Simulation summary

α-cristobalite SiO2(101) with 4.9 single silanols per nm², reaction O-BEt2* + NH3 → O-BEt(NH2)* + C2H6 (co-reactant's ligand exchange; following O-H* + BEt3 → O-BEt2* + C2H6; the grafted B is bonded to one O of the surface), 1.63 nm² cell
functional: r2SCAN+rVV10
ZPE contribution to E_a (from the adsorbed state): -0.11 eV
ΔZPE‡ relative to the separated reactants: 0.05 eV
change in zero-point energy upon adsorption, before any reaction: 0.16 eV
ZPE correction to the reaction energy from separated reactants to separated products: 0.08 eV